Simulation summary

formula	symmetry	system	functional	remark	magnetization M [μ_B/atom]
Fe2CoPtB2	Fmm2	(110) surface, 5.5 Å film	GGA-PBEsol	-	0.94
RuCoGa2	Fm-3m, no. 225	(1 1 0) surface, thickness t = 4.1 Å	r2SCAN+rVV10	-	0.55
Ti2V4W3	P-3m1, no. 164	(10-11) surface, thickness t = 10.2 Å	HSE	-	0.76
Mg4VO5	I4/m, no. 87	(0 0 1) surface, thickness t = 8.5 Å	optB88-vdW	not the ground state	0.30
VTeSe4	C2/m, no. 12	two-dimensional (2D) nanosheet, 2 layers thick	HSE06+D3(BJ)	-	0.17
CoCu2	P2/m, no. 10	-	optB88-vdW	-	0.53
NpPd2Ge2	I4/mmm, no. 139	(1 0 0) surface, thickness t = 4.1 Å	mBEEF	-	0.85
CuFeSb	P4/nmm, no. 129	(1 0 0) surface, thickness t = 9.6 Å	HSE	-	1.01
Fe2PdB2	P4/mbm, no. 127	-	rMS-RPBEl	-	0.89
TiCo5	Cmmm, no. 65	(1 0 0) surface, thickness t = 7.0 Å	GGA-PBEsol	doubtful	1.03
U2SbAsSe2	P21/m, no. 11	(0 1 0) surface, thickness t = 6.0 Å	DFT-LDA	-	0.78
MnSb2	Pa-3, no. 205	(0 0 1) surface, thickness t = 6.5 Å	GGA-PBEsol	-	0.79